First-principles data

| compound | symmetry | method | remark | result | lab value |
|---|---|---|---|---|---|
| KPrSiS4 | P21 | r2SCAN+rVV10 and r2SCAN | signs depend on the cell's orientation | piezoelectric strain tensor component d34 -4.5 pC/N; piezoelectric strain tensor component d36 2.5 pC/N | - |
| orthorhombic ZrW2O8 (zirconium tungstate) | Pmn2_1 | DFT-r2SCAN | signs depend on the cell's orientation | piezoelectric strain tensor component d15 31.4 pC/N; piezoelectric strain tensor component d24 2.7 pC/N; piezoelectric strain tensor component d31 3.8 pC/N; piezoelectric strain tensor component d32 -2.6 pC/N; piezoelectric strain tensor component d33 2.8 pC/N | - |
| tetragonal AlMg2AgS4 | I-42m | DFT-r2SCAN | signs depend on the cell's orientation | piezoelectric strain tensor component d14 -9.8 pC/N; piezoelectric strain tensor component d36 -7.3 pC/N | - |
| monoclinic Al2GaN3 | Cc | DFT-r2SCAN | signs depend on the cell's orientation | piezoelectric strain tensor component d31 0.7 pC/N; piezoelectric strain tensor component d32 0.7 pC/N; piezoelectric strain tensor component d33 -1.4 pC/N; piezoelectric strain tensor component d35 0.0 pC/N | - |
| Ba2Lu2O5 | Ima2 | DFT-r2SCAN | signs depend on the cell's orientation | piezoelectric strain tensor component d15 -4.6 pC/N; piezoelectric strain tensor component d24 -1.3 pC/N; piezoelectric strain tensor component d31 -7.7 pC/N; piezoelectric strain tensor component d32 0.8 pC/N; piezoelectric strain tensor component d33 3.6 pC/N | - |
| γ-calcium sulphate | P6_222 | DFT-r2SCAN | signs depend on the cell's orientation | piezoelectric strain tensor component d14 -0.9 pC/N | - |
| half-Heusler SnRhTa | - | DFT-r2SCAN | signs depend on the cell's orientation | piezoelectric strain tensor component d14 -8.5 pC/N | - |
| triclinic In3AgSe5 | P1 | r2SCAN+rVV10 and r2SCAN | signs depend on the cell's orientation | piezoelectric strain tensor component d21 1.2 pC/N; piezoelectric strain tensor component d22 -0.2 pC/N; piezoelectric strain tensor component d23 0.4 pC/N; piezoelectric strain tensor component d24 3.3 pC/N; piezoelectric strain tensor component d25 -8.3 pC/N; piezoelectric strain tensor component d26 4.4 pC/N | - |
| MgCdO2 | Cm | DFT-r2SCAN | signs depend on the cell's orientation | piezoelectric strain tensor component d31 -3.0 pC/N; piezoelectric strain tensor component d32 6.2 pC/N; piezoelectric strain tensor component d33 -2.4 pC/N; piezoelectric strain tensor component d35 10.1 pC/N | - |
| monoclinic Pb2NbO8Se2Cl | P2_1 | DFT-r2SCAN | signs depend on the cell's orientation | piezoelectric strain tensor component d14 6.7 pC/N; piezoelectric strain tensor component d16 3.8 pC/N; piezoelectric strain tensor component d21 -3.0 pC/N; piezoelectric strain tensor component d22 10.0 pC/N; piezoelectric strain tensor component d23 4.1 pC/N; piezoelectric strain tensor component d25 5.3 pC/N | - |
| β-lithium sodium sulfate | - | DFT-r2SCAN | signs depend on the cell's orientation | piezoelectric strain tensor component d11 -2.1 pC/N; piezoelectric strain tensor component d15 -0.1 pC/N; piezoelectric strain tensor component d31 0.0 pC/N; piezoelectric strain tensor component d33 -1.0 pC/N | piezoelectric coefficient d31 = 0.01 pC/N, piezoelectric coefficient d33 = 0.3 pC/N |
| GeSi3 | P-4m2 | DFT-r2SCAN | signs depend on the cell's orientation | piezoelectric strain tensor component d15 -0.2 pC/N; piezoelectric strain tensor component d31 -0.1 pC/N | - |
| AgAlTeSe | Cc | r2SCAN+rVV10 and r2SCAN | signs depend on the cell's orientation | piezoelectric strain tensor component d11 -1.7 pC/N; piezoelectric strain tensor component d12 1.0 pC/N; piezoelectric strain tensor component d13 1.5 pC/N; piezoelectric strain tensor component d15 -9.7 pC/N; piezoelectric strain tensor component d24 9.2 pC/N; piezoelectric strain tensor component d26 2.4 pC/N | - |
| La3AuSiSe7 | P63 | r2SCAN+rVV10 and r2SCAN | signs depend on the cell's orientation | piezoelectric strain tensor component d14 -2.2 pC/N; piezoelectric strain tensor component d15 -7.7 pC/N; piezoelectric strain tensor component d31 -5.0 pC/N; piezoelectric strain tensor component d33 7.5 pC/N | - |
| LaY3O6 | C2 | DFT-r2SCAN | signs depend on the cell's orientation | piezoelectric strain tensor component d14 -0.1 pC/N; piezoelectric strain tensor component d16 -1.9 pC/N; piezoelectric strain tensor component d21 -0.9 pC/N; piezoelectric strain tensor component d22 -0.3 pC/N; piezoelectric strain tensor component d23 0.3 pC/N; piezoelectric strain tensor component d25 0.3 pC/N | - |
| rhombohedral ZnCd4Te5 | R3m | r2SCAN+rVV10 and r2SCAN | signs depend on the cell's orientation | piezoelectric strain tensor component d15 2.6 pC/N; piezoelectric strain tensor component d22 0.6 pC/N; piezoelectric strain tensor component d31 1.0 pC/N; piezoelectric strain tensor component d33 -1.7 pC/N | - |
| monoclinic InMnTeO6 | Pc | r2SCAN+U and HSE06 | signs depend on the cell's orientation | piezoelectric strain tensor component d31 -4.5 pC/N; piezoelectric strain tensor component d32 -4.5 pC/N; piezoelectric strain tensor component d33 5.7 pC/N; piezoelectric strain tensor component d35 2.4 pC/N | - |
| triclinic FeVP4O14 | P1 | r2SCAN+U and HSE06 | signs depend on the cell's orientation | piezoelectric strain tensor component d11 -1.4 pC/N; piezoelectric strain tensor component d12 3.1 pC/N; piezoelectric strain tensor component d13 -2.3 pC/N; piezoelectric strain tensor component d14 -1.2 pC/N; piezoelectric strain tensor component d15 4.6 pC/N; piezoelectric strain tensor component d16 6.4 pC/N | - |
| NdAl3(BO3)4 | R32 | DFT-r2SCAN | signs depend on the cell's orientation | piezoelectric strain tensor component d11 -6.0 pC/N; piezoelectric strain tensor component d14 8.3 pC/N | - |
| tetragonal Mn3MgTe4 | P-4m2 | r2SCAN+rVV10 and PBEsol+U | signs depend on the cell's orientation | piezoelectric strain tensor component d15 -5.1 pC/N; piezoelectric strain tensor component d31 -1.1 pC/N | - |
| trigonal IrBaSbO6 | P312 | r2SCAN and HSE06 | signs depend on the cell's orientation | piezoelectric strain tensor component d14 2.8 pC/N; piezoelectric strain tensor component d22 -2.1 pC/N | - |
| monoclinic CuBi5S8 | C2 | DFT-r2SCAN | signs depend on the cell's orientation | piezoelectric strain tensor component d14 1.3 pC/N; piezoelectric strain tensor component d16 9.6 pC/N; piezoelectric strain tensor component d21 -24.9 pC/N; piezoelectric strain tensor component d22 47.6 pC/N; piezoelectric strain tensor component d23 20.6 pC/N; piezoelectric strain tensor component d25 2.0 pC/N | - |
| monoclinic Ba3B6O13H2 | Pc | DFT-r2SCAN | signs depend on the cell's orientation | piezoelectric strain tensor component d31 0.5 pC/N; piezoelectric strain tensor component d32 1.0 pC/N; piezoelectric strain tensor component d33 -0.1 pC/N; piezoelectric strain tensor component d35 -0.5 pC/N | - |
| orthorhombic AlInS3 | Cmc2_1 | r2SCAN+rVV10 and r2SCAN | signs depend on the cell's orientation | piezoelectric strain tensor component d15 -21.7 pC/N; piezoelectric strain tensor component d24 -20.1 pC/N; piezoelectric strain tensor component d31 -6.8 pC/N; piezoelectric strain tensor component d32 -0.7 pC/N; piezoelectric strain tensor component d33 3.2 pC/N | - |